Task: estimate the rVV10 result for Hf<sub>2</sub>S<sub>10</sub>SnTi<sub>2</sub> (C2/m).
Answer: lowest zone-centre optic mode frequency (negative when imaginary) -80.87 cm⁻¹

Q: What does optB88-vdW give for PdTl2Cl6 (Fm-3m)?
A: The lowest zone-centre optic mode frequency (negative when imaginary) is 34.56 cm⁻¹.

Task: estimate the MACE-MPA-0 (machine-learned potential) result for Al4PAsSb2 (Cm).
Answer: lowest zone-centre optic mode frequency (negative when imaginary) 61.69 cm⁻¹

Task: estimate the DFT-PBEsol result for SbSc<sub>2</sub>Se (Pnma).
Answer: lowest zone-centre optic mode frequency (negative when imaginary) 67.33 cm⁻¹

Q: What does EAM (force field) give for Ag<sub>4</sub>Au (I4/mmm)?
A: The lowest zone-centre optic mode frequency (negative when imaginary) is 56.04 cm⁻¹.

Task: estimate the SevenNet-0 (machine-learned potential) result for N<sub>2</sub>NbY (Pnma).
Answer: lowest zone-centre optic mode frequency (negative when imaginary) 74.83 cm⁻¹

Q: What does PET-OMat-S+D3(BJ) (machine-learned potential) give for Ca<sub>2</sub>MgSe<sub>3</sub> (Immm)?
A: The lowest zone-centre optic mode frequency (negative when imaginary) is 94.49 cm⁻¹.

Q: What does DFT-PBEsol give for Fe2Hf3Si4 (C2/m)?
A: The lowest zone-centre optic mode frequency (negative when imaginary) is 95.89 cm⁻¹.

Task: estimate the DFT-PBEsol result for Ge<sub>6</sub>MgRh<sub>4</sub> (I-42m).
Answer: lowest zone-centre optic mode frequency (negative when imaginary) 94.15 cm⁻¹

Q: What does DFT (LDA) give for NiHfAs2 (P4/nmm)?
A: The lowest zone-centre optic mode frequency (negative when imaginary) is 68.25 cm⁻¹.

Q: What does DFT-PBEsol give for AlLa<sub>2</sub>Si (Pmc2<sub>1</sub>)?
A: The lowest zone-centre optic mode frequency (negative when imaginary) is 63.39 cm⁻¹.

Task: estimate the DFT-PBEsol result for Ag<sub>3</sub>Ca<sub>2</sub>Mg (P-3m1).
Answer: lowest zone-centre optic mode frequency (negative when imaginary) 25.05 cm⁻¹